First-principles data

r2SCAN meta-GGA predicts that Rh substituting for Co in Hf2Ir2Co2InAl in P-4m2 (1 in 8) has a ΔE<sub>sub</sub> of -1.10 eV.
BEEF-vdW gives a Mo substitutional on W (Mo<sub>W</sub>) (next to 8 V) in trigonal V<sub>5</sub>W<sub>4</sub> intermetallic in No. 164 (1 of 16 replaced) (remark: doubtful: it includes the strain energy of another functional's geometry) a ΔE<sub>sub</sub> of -0.10 eV.
DFT (PBEsol) gives a N substitutional on O (N<sub>O</sub>) (site 8 of 8) in monoclinic ordered Hf<sub>0.5</sub>Ti<sub>0.5</sub>SiO<sub>4</sub> in No. 6 (1 of 32 replaced) a ΔE<sub>sub</sub> of 4.59 eV.
PET-OMat-S (machine-learned potential) gives Hf substituting for Ta (site 2 of 2) in Ta2NbWSi8 in P2/m (1 in 8) a ΔE<sub>sub</sub> of 0.40 eV.
MACE-MPA-0 (machine-learned potential) gives S substituting for O (3-fold site) in PdAgO3 in Cmmm (1 in 18) a ΔE<sub>sub</sub> of 0.85 eV.
PET-OMat-S (machine-learned potential) predicts that Pd substituting for Ti in HfTiO4 in Pnc2 (1 in 4) has a ΔE<sub>sub</sub> of 8.48 eV.
r2SCAN+SOC gives a Zn substitutional on Cd (Zn<sub>Cd</sub>) (site 2 of 2) in monoclinic barium cadmium arsenide (Ba<sub>2</sub>Cd<sub>2</sub>As<sub>3</sub>) in No. 12 (1 of 12 replaced) a ΔE<sub>sub</sub> of 0.09 eV.
PET-MAD-S 1.6 (machine-learned potential) predicts that a Ge substitutional on As (Ge<sub>As</sub>) in tetragonal Ni<sub>5</sub>SiAs in No. 123 (1 of 4 replaced) has a ΔE<sub>sub</sub> of 0.26 eV.
r2SCAN meta-GGA gives a Cd substitutional on Al (Cd<sub>Al</sub>) in tetragonal PtPdAgAl intermetallic in No. 99 (1 of 8 replaced) (remark: doubtful) a ΔE<sub>sub</sub> of 2.15 eV.
AM05 predicts that a Cd substitutional on Al (Cd<sub>Al</sub>) (13-fold site) in tetragonal Co<sub>3</sub>CuAl<sub>4</sub> intermetallic in No. 123 (1 of 16 replaced) (remark: doubtful: it includes the strain energy of another functional's geometry) has a ΔE<sub>sub</sub> of 1.61 eV.
r2SCAN meta-GGA gives a Se substitutional on Br (Se<sub>Br</sub>) in tetragonal europium hydride bromide in No. 129 (1 of 8 replaced) a ΔE<sub>sub</sub> of 0.39 eV.
OFR2 gives a Pb substitutional on Ag (Pb<sub>Ag</sub>) in monoclinic Ag<sub>2</sub>SiTe<sub>3</sub> in No. 8 (1 of 12 replaced) (remark: doubtful: it includes the strain energy of another functional's geometry) a ΔE<sub>sub</sub> of 0.42 eV.
r2SCAN-L predicts that Zr substituting for Sc (4-fold site) in Sc5AgSe8 in I-4m2 (1 in 10) (remark: doubtful: it includes the strain energy of another functional's geometry) has a ΔE<sub>sub</sub> of 1.76 eV.
rVV10 predicts that a Sb substitutional on Zr (Sb<sub>Zr</sub>) (next to 6 S) in trigonal Zr<sub>3</sub>S<sub>3</sub>Se<sub>2</sub>Te in No. 156 (1 of 12 replaced) has a ΔE<sub>sub</sub> of 4.19 eV.
r2SCAN meta-GGA gives a B substitutional on Si (B<sub>Si</sub>) (site 2 of 8) in monoclinic SnGe<sub>2</sub>Si<sub>4</sub> in No. 5 (1 of 16 replaced) a ΔE<sub>sub</sub> of 1.02 eV.
r2SCAN meta-GGA predicts that As substituting for Sb (4-fold site) in Ca2IrNi4Sb3 in C222 (1 in 9) has a ΔE<sub>sub</sub> of -0.16 eV.
r2SCAN+SOC gives a Zr substitutional on Sc (Zr<sub>Sc</sub>) in orthorhombic ScTiNi intermetallic in No. 62 (1 of 8 replaced) (remark: doubtful: it includes the strain energy of another functional's geometry) a ΔE<sub>sub</sub> of 0.16 eV.
HSE06 hybrid DFT predicts that C substituting for P in YCo2P2 in P-3m1 (1 in 12) has a ΔE<sub>sub</sub> of 2.79 eV.
r2SCAN meta-GGA predicts that a Tl substitutional on In (Tl<sub>In</sub>) (site 2 of 2) in hexagonal Zr<sub>3</sub>In intermetallic in No. 194 (1 of 8 replaced) has a ΔE<sub>sub</sub> of 0.58 eV.
PET-OMat-S (machine-learned potential) predicts that a Sn substitutional on Ti (Sn<sub>Ti</sub>) in tetragonal copper titanium telluride (CuTi<sub>2</sub>Te<sub>4</sub>) in No. 141 (1 of 8 replaced) has a ΔE<sub>sub</sub> of 1.15 eV.
r2SCAN+D3(BJ) gives a Sr substitutional on Rb (Sr<sub>Rb</sub>) in cubic cesium rubidium aluminum chloride (Cs<sub>2</sub>RbAlCl<sub>6</sub>) in No. 225 (1 of 4 replaced) a ΔE<sub>sub</sub> of 1.14 eV.
DFT-LDA gives a Si substitutional on Al (Si<sub>Al</sub>) (next to 2 As and 2 P) in triclinic ordered In<sub>0.75</sub>Al<sub>0.25</sub>P<sub>0.625</sub>As<sub>0.375</sub> in No. 1 (1 of 4 replaced) (remark: doubtful: it includes the strain energy of another functional's geometry) a ΔE<sub>sub</sub> of 1.63 eV.
vdW-DF2 gives Ge substituting for Bi in RbInBiH in R3m (1 in 8) (remark: doubtful: it includes the strain energy of another functional's geometry) a ΔE<sub>sub</sub> of 0.73 eV.
DFT (PBEsol) predicts that Na substituting for Cu in delafossite CuInO2 in R-3m (1 in 13) has a ΔE<sub>sub</sub> of -1.50 eV.
r2SCAN meta-GGA gives a Sn substitutional on Al (Sn<sub>Al</sub>) (site 1 of 2) in tetragonal ordered AlAs<sub>0.25</sub>Sb<sub>0.75</sub> in No. 121 (1 of 16 replaced) a ΔE<sub>sub</sub> of 1.40 eV.
GAM predicts that a Ga substitutional on Ge (Ga<sub>Ge</sub>) in orthorhombic V<sub>5</sub>B<sub>2</sub>Ge in No. 69 (1 of 4 replaced) has a ΔE<sub>sub</sub> of 1.02 eV.
DFT (PBEsol) gives a C substitutional on N (C<sub>N</sub>) in orthorhombic InGaNAs in No. 26 (1 of 8 replaced) a ΔE<sub>sub</sub> of 2.28 eV.
optB88-vdW predicts that a Sn substitutional on In (Sn<sub>In</sub>) in tetragonal Ti<sub>2</sub>Ir<sub>2</sub>Co<sub>2</sub>ZnIn in No. 115 (1 of 4 replaced) (remark: doubtful: it includes the strain energy of another functional's geometry) has a ΔE<sub>sub</sub> of -0.13 eV.
DFT (PBEsol) predicts that Ni substituting for Ti in SrTiO3 in Imma (1 in 6) has a ΔE<sub>sub</sub> of 7.94 eV.
PET-OMat-S (machine-learned potential) gives Bi substituting for Sb (4-fold site) in Sr2Pd4PSb3 in P-4m2 (1 in 12) a ΔE<sub>sub</sub> of 0.67 eV.
HSE06 hybrid DFT gives Sn substituting for Ga in Hf4FeGa in P4/mcc (1 in 4) a ΔE<sub>sub</sub> of 0.09 eV.
DFT (PBEsol) predicts that a Zr substitutional on Al (Zr<sub>Al</sub>) (site 2 of 2) in monoclinic monocalcium aluminate in No. 11 (1 of 8 replaced) has a ΔE<sub>sub</sub> of 2.91 eV.